SiH$_{3}$Cl(a) → SiH$_{2}$Cl(a) + H(a) on Si-terminated t-WSi$_{2}$(112) predosed to a coverage of 8.0 Cl atoms/nm², A = 1.24 nm² / RPBE//rev-vdW-DF2 (remark: not checked against measurements; the surface itself rearranges; the layer rearranges into a lower form than its reference; the layer rearranges into a higher form than its reference, and a lower one may exist; the layer has a lower arrangement that the search missed; may include a further rebuilding of the surface) / reaction energy at infinite separation of the adsorbed species 0.50 eV
4H-SiC (P63mc), S on C's site next to a vacancy of Si, 4H polytype, charge -2, on the Si site with 4 C at 1.88 to 1.89 Å and the C site with 4 Si at 1.88 to 1.90 Å / r2SCAN meta-GGA (remark: such values missed their lab check; the frozen core may make Si's shifts 10 to 20% too large) / initial-state Si 2p core-level shift (CLS) in binding energy vs. pristine bulk, mean over 3 atoms 2.6 Å from the defect centre -0.19 eV / initial-state Si 2p BE shift vs. pristine bulk (one atom, 3.1 Å from defect center) -1.17 eV / initial-state Si 2p core-level binding energy shift relative to the pristine crystal, averaged over 3 atoms at 3.2 Å from the defect center (lower value of 2 inequivalent site types at that distance) -1.21 eV / initial-state Si 2p core-level binding energy shift relative to the pristine crystal, averaged over 2 atoms at 3.2 Å from the defect center (higher value of 2 inequivalent site types at that distance) -1.11 eV / initial-state Si 2p core-level shift (CLS) in binding energy vs. pristine bulk, mean over 3 atoms 3.7 Å from the defect centre -1.21 eV
wurtzite BeO (P6$_{3}$mc, #186), B-F pair (B$_{Be}$–F$_{O}$), C1 geometry, q = 0 / HSE06 at r2SCAN's lattice / shortest B–O bond length at the defect 1.468 angstrom / ⟨d(F–Be)⟩ over 3 Be neighbors of the defect F 1.696 angstrom
amorphous GaZnO_x (Ga/Zn = 1/2), O atom (neighbours Ga at 1.89 Å (which has 4 O), Zn at 2.00 Å (4 O), Zn at 2.04 Å (3 O), Zn at 2.11 Å (5 O); 2.8 Å from the defect) at an O vacancy (charge +2; the missing O was bonded to 1 Ga and 3 Zn; nearest metals Zn at 2.1 Å, Zn at 2.3 Å, Zn at 2.5 Å, Ga at 3.1 Å and Zn at 3.3 Å), smeared by 1 eV, energy axis anchored to the peak position measured for ZnO / r2SCAN with half a core hole (remark: such values missed their lab check; a learned potential made the glass; includes a lasting rearrangement of the glass) / photon energy at which the O K-edge absorption cross section first reaches 0.25 Mb 531.91 eV / centroid energy of the O K-edge absorption spectrum between 528 and 548 eV 538.85 eV / O K-edge XANES peak energy (peak 1 of 3) 536.1 eV / O K-edge absorption peak energy (2nd of 3 peaks) 538.1 eV / hν at O K-edge XAS peak 3 of 3 542.0 eV
aqueous reaction of water with the SiO$_{2}$ model cluster Si(OSiH$_{3}$)F$_{2}$-OSiH$_{3}$ that breaks the Si–O bond, neat H₂O, associative path, 4 added explicit H₂O / ωB97M-V/C-PCM//B3LYP-D4 (remark: this method missed its lab check; the change with temperature is unreliable) / decadic logarithm of the Eyring–Polanyi rate per bond in s⁻¹ at 80 °C in neat water 3.0 / decadic logarithm of the Eyring–Polanyi rate per bond in s⁻¹ at 160 °C in neat water 2.8
aqueous reaction of water with the Y$_{2}$O$_{3}$ model cluster Y(OH)F(H$_{2}$O)-OY(OH)$_{2}$(H$_{2}$O) that breaks the Y–O bond, model with 3 extra explicit waters, bond hydrolysis in pure water / B3LYP-D4/C-PCM (remark: this method missed its lab check; the metal has fewer neighbors than in many solids, so may react far more easily than its film; the metal may hold too few waters; ωB97M-V's barriers on metals are below measured ones; forms with a further bridge, which can be much lower, were left out) / increase in Gibbs energy at 25 °C across the pair of points setting the barrier in ωB97M-V 37.1 kJ/mol
ordered Hf$_{0.5}$Zr$_{0.5}$O$_{2}$ (Pc, #7), C-Sc pair (C$_{O}$–Sc$_{Hf}$), polar orthorhombic phase, Hf and Zr in alternate (001) planes, charge +2, spin 1/2, on the O site with 1 Hf and 2 Zr at a mean 2.11 Å, about C1 symmetry, nucleus: Sc with 6 O at 2.04 to 2.17 Å and 1 C at 2.26 Å, part of the defect, 2.26 Å from the atom with the most spin / PBEsol on HSE06 geometries (remark: transition-metal guests' couplings missed their lab check) / scandium-45 isotropic hyperfine constant 5.07 MHz / ⁴⁵Sc dipolar hyperfine coupling constant T (A$_{∥}$ = a$_{iso}$ + 2T) 12.9 MHz
NO-adsorbed slab of hydroxylated β-Ga$_{2}$O$_{3}$(010) with 5.8 terminal OH and 5.8 bridging OH per nm², molecularly adsorbed at 0.73 per nm² / r2SCAN+rVV10 (remark: not checked against measurements) / ΔE$_{ads}$ (negative means binding) -0.37 eV
low quartz (SiO$_{2}$), Mg-P pair (Mg$_{Si}$–P$_{Si}$), total spin moment of 0 μB in the +1 charge state and 1 μB in the 0 charge state, with a metastable structure in the 0 charge state / DD-r2SCAN (remark: it has rearranged away from the named sites; a lower electronic state was found; one vibration describes it poorly; such values missed their lab check) / Huang-Rhys parameter for charge state +1, from the relaxed geometry of charge state 0 64 / ħΩ (charge +1, +1/0 configuration coordinate) 54 meV / Huang-Rhys parameter for charge state 0, from the relaxed geometry of charge state +1 250 / ħΩ (charge 0, +1/0 configuration coordinate) 24 meV / 0 K emission peak width (FWHM) for capture of a CBM electron by the +1 charge state 1.06 eV
near-interfacial oxygen vacancy in the HfO$_{2}$/GaN(0001) system, interface 1, GaN (0001) (Ga face)/amorphous HfO$_{2}$, d = 3.3 Å into the HfO$_{2}$, site bonded to 4 Hf atoms, Fermi level at the VBM of GaN, against O$_{2}$ molecules / HISS (remark: one site in one model; not checked against measurements) / defect formation energy in charge state +1 3.56 eV / defect formation energy in charge state -1 11.24 eV
As1 Ga1, vacancy-H pair (Vac$_{As}$–H$_{i}$), charge 0, Cs symmetry, atom: the defect's H, with 1 Ga as neighbours / r2SCAN meta-GGA (remark: the cell may be too small) / highest local vibrational mode (LVM) frequency with only this atom allowed to move 1787 cm-1 / ν̃_E (intermediate-stiffness axis, all other atoms fixed) 525 cm-1 / ν̃_E (softest axis, all other atoms fixed) 487 cm-1
Al1 N2 Ti1 (I4$_{1}$/amd, #141), bound B–vacancy pair, with the vacancy on the Al site, / r2SCAN meta-GGA (remark: not checked against measurements; the lone vacancy reconstructs, with one Ti atom moved from its own site to a site of Al) / base-10 logarithm of the number of vacancies per host atom needed to bind half of the boron atoms at 100 °C -55.6 / base-10 logarithm of the number of vacancies per host atom needed to bind half of the boron atoms at 400 °C -30.8 / base-10 logarithm of the number of vacancies per host atom needed to bind half of the boron atoms at 800 °C -19.4